Calculated properties

- Si–N bond-breaking reaction of SiH(OH)2-NHSiH3 (a cluster representing silicon nitride) with F⁻ and NH4⁺ in water, associative reaction path, 1 M etchant as a preformed complex, 3 added explicit waters: ωB97M-V/C-PCM//B3LYP-D4 (remark: this method missed its lab check) Gibbs energy change ΔG for forming the prereaction complex from the separated reactants at 25 °C 16.0 kJ mol⁻¹, Gibbs free energy change at 25 °C from the separated reactants to transition state 1 (Si-F bond-forming step) 37.4 kJ mol⁻¹, ΔG of the first intermediate (adduct) vs. separated reactants at 25 °C 25.2 kJ mol⁻¹, TS2 free energy referenced to the free reactants (H-transfer step, T = 25 °C) 52.0 kJ mol⁻¹, G_rel of intermediate 2 (adduct, 25 °C, reference: reactants at infinite separation) 16.7 kJ mol⁻¹, ΔG(isolated reactants → TS3) at 25 °C with Si-N bond breaking and H transfer in TS3 22.0 kJ mol⁻¹
- pristine (0001) facet of Co, ordered monolayer of the thiol C6H5F9S (R-SH → RS* + ½ H2, R = 1H,1H,2H,2H-perfluorohexyl), 2.72 molecules/nm², 1 per cell: optB88-vdW on rev-vdW-DF2 geometries (remark: this kind of calculation missed its lab check; such changes were mostly too negative; noisy by about 0.05 eV) ΔΦ -0.80 eV
- first intermediate in the cleavage of the Si–O bond of the SiO2 cluster model SiF3-OSiH3 by H3PO4 in aqueous solution, 6 further explicit waters, etchant at 1 mol/L, associative path; at this point: adduct: B3LYP-D4/C-PCM interatomic distance r(Si-O) for the bond to the departing group 1.658 Å
- single Ta atom on suspended 1H-MoS2 monolayer with a nearest opposite-face pair of S vacancies at 6% biaxial tension: RPBE on r2SCAN+rVV10 geometries (remark: the same calculation in r2SCAN+rVV10 missed its lab check) E_sheet + E_free atom − E_sheet+atom at the most stable site 6.83 eV, penetration transition-state energy vs. free atom -5.37 eV, energy at the most stable site relative to an adatom on the pristine sheet -1.64 eV, energy of the penetration transition state referenced to the adatom on the pristine sheet -0.18 eV
- dissociation of adsorbed SiH2Cl2 into adsorbed SiHCl2 and H on the Cl-covered, Si-terminated Mo3Si(110) surface (8.9 Cl nm⁻²), surface cell area 1.35 nm²: optB88-vdW//rev-vdW-DF2 (remark: the same calculation in rev-vdW-DF2 missed its lab check on clean surfaces' barriers; it may split as it lands; the barrier may be too low, as DFT didn't follow the whole path) forward barrier Ea,fwd, referenced to the adsorbed reactant 2.04 eV
- interstitial Cl in amorphous Ga-Zn oxide (Ga:Zn = 1:1), charge -1, as a chloride ion, with Cl bonded to Zn at 2.39 Å, Zn at 2.41 Å: DFT (r2SCAN) (remark: a learned potential made the glass) harmonic wavenumber of the highest localised defect vibration (host immobilised) 255 cm⁻¹, Bader effective charge of that Cl -0.70 e
- cubic Y2O3, N_O, charge +4, C1 symmetry, local vibrational mode: the 2nd highest of 3, an asymmetric O-N-O stretch: DFT (r2SCAN) mode kinetic energy fraction on the defect N 0.62, modal KE fraction (O neighbour, 1.37 Å from defect N) 0.21, modal KE fraction (O neighbour, 1.36 Å from defect N) 0.15, angle between ⟨110⟩ and the displacement of the defect N atom 4 deg
- OH-terminated α-cristobalite SiO2(101) bearing 4.9 single Si–OH groups per square nanometer, C atom (in a molecule with no bond to the surface; bonded to 3 H and C; one of 3 alike) of intact adsorbed AsEt3, at a coverage of 0.61/nm²: PBEsol ΔSCF on r2SCAN+rVV10 geometries (remark: not checked against measurements) core-level C 1s binding-energy shift (relative to C bonded to 3 H and C in gaseous AsEt3) -0.37 eV
- non-crystalline InGaZnO4, In atom (bonded to 5 O; to 6 O without the defect; 3.79 Å from the defect) at an O vacancy with one H 2.3 Å away (charge -1; as H on metal; the missing O was bonded to 3 In and 1 Ga; the metals nearest to the vacant site are In at 1.9 Å, In at 1.9 Å, Ga at 2.1 Å, In at 2.6 Å and Ga at 3.6 Å): DFT (r2SCAN) (remark: such values missed their lab check, which had only other elements; a learned potential made the glass; it may ionize in a larger cell; metals trap two of the electrons, and in HSE06 such forms are almost never as stable as charge +1) ¹¹⁵In quadrupolar coupling constant C_Q 136 MHz, quadrupolar asymmetry parameter ηQ 0.44
- isolated slab with 6 metal-atom layers built from bulk P21/c ZrO2 in the (-111) orientation, with 2 H2O taken up on each face, doped with 1 Ti for Zr per 44 Å² cell, dopants in the second cation layer: LDA on r2SCAN+rVV10 geometries (remark: the same calculation in r2SCAN+rVV10 missed its lab check) E_segr relative to Ti in the middle of the slab (negative means segregation is preferred) -0.038 eV per Ti
- non-crystalline Ga2O3, O atom (bonded to 3 Ga; 3.37 Å from the defect) at an O vacancy with one H 2.1 Å away (charge -1; as H on metal; the missing O was bonded to 3 Ga; the metals nearest to the vacant site are Ga at 1.4 Å, Ga at 1.6 Å, Ga at 2.2 Å, Ga at 3.2 Å and Ga at 3.6 Å): HSE06 on r2SCAN geometries (remark: such values missed their lab check; a learned potential made the glass; metals trap two of the electrons) ¹⁷O quadrupolar coupling constant C_Q 6.36 MHz
- monoclinic HfO2, Lu_Hf–V_O center, O site with 3 Hf ligands, mean bond length 2.08 Å, net spin moment 1 μB when the charge is 0 and 0 μB when it is -1: DD-r2SCAN (0/-1) CTL above the VBM 5.05 eV, (0/-1) CTL below the CBM 1.53 eV
- gas-phase ligand exchange CoCp2 + Al(CH3)3 → Co(CH3)Cp + Al(CH3)2Cp: transition-state theory with Eckart tunneling on PBE0-D3(BJ)//ωB97X-D3(BJ) (remark: not checked against measurements; in ωB97M-V at 300 °C it's limited by the products' separation, so only an upper bound; needs a change of spin, so may be far slower; another path, which needs no crossing of spins, may set the rate) log₁₀ k∞(100 °C) on the quartet PES (k∞ in cm³ molecule⁻¹ s⁻¹) -20.4, log₁₀ k∞(200 °C) on the quartet PES (k∞ in cm³ molecule⁻¹ s⁻¹) -17.7, log₁₀ k∞(300 °C) on the quartet PES (k∞ in cm³ molecule⁻¹ s⁻¹) -16.3, log₁₀ k∞(400 °C) on the quartet PES (k∞ in cm³ molecule⁻¹ s⁻¹) -15.8
- gaseous As(NMe2), name: (dimethylamido)arsenic: G0W0@ωB97X-D3(BJ)//ωB97X-D3(BJ) (remark: not checked against measurements; a ground state's spin is unsure) IE of occupied level 7, numbered from the top with degenerate levels merged 13.6 eV, IE of occupied level 8, numbered from the top with degenerate levels merged 14.2 eV, IE of occupied level 9, numbered from the top with degenerate levels merged 14.8 eV, IE of occupied level 10, numbered from the top with degenerate levels merged 15.6 eV, IE of occupied level 11, numbered from the top with degenerate levels merged 15.6 eV, IE of occupied level 12, numbered from the top with degenerate levels merged 15.9 eV
- first-order saddle point on the gas-phase protolysis pathway from Ti(CH3O)3Cl + CH3OH to Ti(CH3O)4 + HCl, on the singlet potential energy surface: ωB97X-D3(BJ) incipient H–Cl bond distance 1.52 Å, Mayer bond order of the forming H-Cl bond 0.58
- (La, Li) co-doped SrZrO3 perovskite (1 La and 1 Li on Sr sites per 8 f.u.), min-energy config. found, stress = 0, SG Pm, axes apc ≤ bpc ≤ cpc: r2SCAN+rVV10 (remark: not checked against measurements) unit cell parameter a 4.079 Å, unit cell parameter b 4.087 Å, lattice parameter c 4.089 Å, formula-unit volume 68.16 Å3, average inter-octahedral bond angle at the shared anions 153.2 deg, maximum absolute deviation of the lattice angles α, β, γ from 90° 0.8 deg
- bare In0.5Ga0.5As(110), recoil ejection of In from the surface, kick 25° from the outward normal at a random open azimuth to the In atom, which has 3 In-As bonds to the surface and lies 0.71 Å below the highest atom, 1.46 nm² cell at 0 K: r2SCAN molecular dynamics (remark: not checked against measurements; a weaker kick sends it skimming sideways, and might free it in the end; from the kinematics of one elastic head-on hit from behind, so not a sputtering threshold) minimum He ion energy needed to transfer the threshold recoil energy 47.1 eV, minimum Ne ion energy needed to transfer the threshold recoil energy 12.1 eV, minimum Ar ion energy needed to transfer the threshold recoil energy 8.01 eV, minimum Kr ion energy needed to transfer the threshold recoil energy 6.29 eV, minimum Xe ion energy needed to transfer the threshold recoil energy 6.16 eV, lowest primary electron energy able to impart the threshold recoil 257 keV
- N replacing O near the interface of an amorphous Al2O3 layer on amorphous InGa3Zn2O8, a-Al2O3 side, 1.2 Å from interface 1, local coordination 2 Al + 1 Ga: hybrid DFT (HSE06) (remark: one site in one model; includes a wider rearrangement of the stack; not converged with the cell's size; an unsure charge correction; this method missed its lab check; includes rebonding) mass-weighted displacement ΔQ between charge states +4 and +1 21.1 amu^½ Å
- gas-phase ion-pair formation e⁻ + Co(SiH3)(CO)4 → Co(SiH3)(CO)3⁻ (rearranged) + CO⁺ + e⁻: ωB97M-V//ωB97X-D3(BJ) (remark: not checked against measurements; the double hybrid and the other functionals disagree) 0 K thermochemical limit for the reaction 13.54 eV
- Ir(C2H4)2(acac) adsorbed on Ir(100), acac: acetylacetonate: RPBE//rev-vdW-DF2 (remark: the same calculation in rev-vdW-DF2 missed its lab check) adsorbate binding energy (negative = attractive) -0.67 eV, E_form using solid Ir and CH4, H2O and H2 gases as references 11.00 eV
- O on N's site with added H near the interface of pseudomorphic Al0.25Ga0.75N on GaN(0001), interface 1 (Al0.25Ga0.75N on Ga-polar GaN(0001)), 4.2 Å into the GaN: HISS (remark: one site in one model; the passivant doesn't stay bonded at the defect; not checked against measurements) passivation reaction energy relative to H2 molecules, with the Fermi level at GaN midgap (negative if exothermic) 1.24 eV
- interstitial H near the interface of Al2O3 on cation-terminated In0.5Ga0.5As(001), 0.4 Å into the amorphous Al2O3 from interface 1, the upper cation-terminated (001) face of In0.5Ga0.5As against Al2O3, bonded to 1 O at charge +1, bonded to 1 In at charge -1: hybrid DFT (HSE06) (remark: one site in one model; shallow levels aren't counted) equilibrium defect charge state across the full band gap of In0.5Ga0.5As 1 e
- zinc blende ZnS (F-43m), Ir_Zn: DD-RSH-CAM upper limit of the stable charge-state range 2 e
- thermal ALD of TiSi2 on Si-terminated C49-TiSi2(021) (axes a < c < b) from TiCl4, then SiH3N(CH3)2, doses: 10 Pa for 2 s then 100 Pa for 10 s, with 5 s purges: a mean-field microkinetic model on rev-vdW-DF2 (worse than guessing on published processes) (remark: this model missed its lab check; no growth of TiSi2, with solid C favoured; that may be false, as this functional puts deposition too far uphill) net growth per cycle (GPC) of Si at 400 °C 0.018 atoms/nm², net growth per cycle (GPC) of Ti at 400 °C 0.0087 atoms/nm²